A Zn atom occupying a Ga lattice site (Zn_Ga) in Ga2Cu2SeTe3 (C2) (1-in-8 replacement) was studied in r²SCAN, where its unit-cell edge length a equals 13.19 Å, its unit cell dimension b equals 5.908 Å, its c equals 5.902 Å, its doped-site bond distance d_avg, averaged over the 4 nearest neighbours equals 2.588 Å and its relative change in mean atomic volume equals -0.360 %.

Within r2SCAN+rVV10, KCrSeTe (R3m) (remark: doubtful: it includes the strain energy of another functional's geometry) is found to have a ΔHf of -0.95 eV per atom.

Within HSE06+D3(BJ), a neutral Ti-on-Pt antisite (Ti_Pt) (site 1 of 2) in Pt2SnTiSe8 (P3m1) (supercell of 36 atoms) is found to have a DOS near EF (about ±0.4 eV) of 0.119 states/eV per atom.

A neutral P-site vacancy (V_P) (site 3 of 4) in Al2InBP4 (Cm) (supercell of 32 atoms) was studied in r2SCAN+rVV10 (remark: doubtful), where its cell spin magnetic moment equals 1 μ_B.

Within GAM, SnVO4(110) surface (I41md) (4.6-Å-thick slab) is found to have a magnetization M of 0.00 μ_B/atom.

H substituting for O in rhombohedral KNbO3 (R3m) (1 in 21) was studied in r²SCAN, where its substitution energy E_sub equals 4.17 eV.

GaZn2Y3 (P-3m1) was studied in BEEF-vdW, where its DOS near EF (about ±0.4 eV) equals 0.795 states/eV per atom.

Within OFR2, YHfNi2Al4 (Amm2) (remark: doubtful: it includes the strain energy of another functional's geometry) is found to have a ΔHf of -0.63 eV per atom.

A Ni atom occupying a Co lattice site (Ni_Co) (site 1 of 2) in C14 Co2Nb (1-in-24 replacement) was studied in GGA-PBEsol, where its DOS near EF (about ±0.4 eV) equals 1.474 states/eV per atom, its near-EF spin polarization equals -4.97 %, its cell spin magnetic moment equals 6.494 μ_B and its maximum spin magnetic moment on a single atom equals 0.627 μ_B.

SnNi2Sb(001) surface (Pmmn) (13.5-Å-thick slab) was studied in DFT-LDA, where its E_vac − EF equals 4.60 eV.

A Sn atom occupying a Bi lattice site (Sn_Bi) (site 2 of 2) in BiSr3O6 (R-3) (1-in-4 replacement) was studied in r2SCAN+D3(BJ), where its substitution energy E_sub equals -0.36 eV.

Within r²SCAN, Sn3SeTe2 (P-3m1) is found to have a unit-cell edge length a of 4.408 Å and a c of 10.87 Å.